Simulation summary

compound, space group, system, theory, remark, result
hafnium oxide, No. 29, "O_i–O_i, charge -1, spin 1/2, about C1 symmetry, nucleus: O with 1 O at 1.43 Å and 3 Hf at 2.08 to 2.69 Å, part of the defect, 3.0 Å from the atom with the most spin", PBEsol on HSE06 geometries, this charge is never the stable one; the electron may be partly the host's own, isotropic ¹⁷O hyperfine coupling a -0.36 MHz; axial ¹⁷O hyperfine coupling b (A∥ = a + 2b) -0.61 MHz; quadrupole coupling eQVzz/h of ¹⁷O -16.6 MHz; net spin on the atom (in its Voronoi cell) 0.002 electrons
OsAl, No. 221, "unsupported nanowire of diameter 0.96 nm with its axis along [111], made, 28 atoms/cell, cell formula Al14Os14", RPBE on rescaled r2SCAN geometries, functionals differ widely on its moments, largest atomic magnetic moment 0.41 μB; lowest atomic magnetic moment (negative if opposed to the largest) -0.01 μB; net sum of the atomic magnetic moments (per 28-atom cell) 1.81 μB